First-principles data

Formula	Symmetry	System	Method	Lowest optical-branch frequency at the BZ center (negative for an imaginary mode) [cm⁻¹]	Phonon-limited basal-plane resistivity at 300 K [μΩ-cm]	c-axis electron-phonon resistivity at 300 K [μΩ-cm]	λe-ph	Mean free path le of conduction electrons at 300 K [nm]
Pd2Cu	I4/mmm	on the lattice of Au2Cu	r²SCAN	94.05	9.858	11.18	0.287	13.28